First-principles data

We ran HSE06 on Al4N3P in Cm, monoclinic (sheared by +1.5% between the [010] and [100] axes) and found that its calculated electronic band gap is 1.20 eV.